{"compound": "aqueous [TaO(C2H3O2)(OH)4]²⁻", "system": "octahedral, singlet, ligand bound by 1 carboxyl O; ligand, in any protonation state: acetate", "method": "B3LYP-D4/C-PCM with 12 explicit outer waters", "avg. d(Ta–O_carboxyl) [Å]": 2.282, "d_avg(Ta=O) [Å]": 1.825, "average tantalum–hydroxide bond distance [Å]": 2.020, "number of hydrogen bonds accepted from the solute by outer-shell water molecules": 1, "number of solute–outer water hydrogen bonds with the solute as acceptor": 9}